DFT results

We ran rev-vdW-DF2 on a sheet of ScTaS6 (space group Pm) (1 layer) and found that its formation energy is -1.09 eV atom⁻¹.
We ran DFT-PBEsol on ScTiC2 (space group R-3m, No. 166) and found that its formation energy is -0.57 eV atom⁻¹.
We ran DFT-PBE on ZrCu2Cd (space group Fm-3m, No. 225) and found that its formation energy is -0.18 eV atom⁻¹.
We ran DFT-PBE on PdSbSe (space group P213) (remark: doubtful: it includes the strain energy of another functional's geometry) and found that its formation energy is -0.33 eV atom⁻¹.